1. FeInO3 (Pna21): r2SCAN ΔHf -1.7 eV per atom
2. HfRuTaO7 (#14): r²SCAN+rVV10 ΔHf -2.6 eV per atom
3. DyAlBr6 (#149): r²SCAN+rVV10 ΔHf -1.7 eV per atom
4. Ti3NbP5 (P-62m): r²SCAN+rVV10 ΔHf -0.8 eV per atom
5. Li2Zn3P2H2 (#1): r2SCAN ΔHf -0.4 eV per atom
6. CdGaBiSe (P63mc): r²SCAN+D4 ΔHf -0.4 eV per atom
7. Ni2MoO4 (#227): r²SCAN+U ΔHf -1.5 eV per atom
8. Cu2ZnSnO4 (P21): r²SCAN+rVV10 ΔHf -1.3 eV per atom